amorphous InGaZnO<sub>4</sub> (a-InGaZnO<sub>4</sub>), O atom (bonded to 2 Ga and 1 Zn; 3.16 Å from the defect) at an O vacancy holding two H (charge 0; as two H on metals; the missing O was bonded to 1 Ga and 2 Zn; nearest metals Zn at 1.5 Å, Zn at 2.7 Å, Zn at 2.8 Å, Zn at 3.5 Å and Ga at 3.5 Å) | HSE06 on r2SCAN geometries (remark: such values missed their lab check; a learned potential made the glass; the structure isn't a minimum in HSE06; includes a lasting rearrangement of the glass) | ¹⁷O NMR quadrupolar coupling parameter C_Q: 4.91 MHz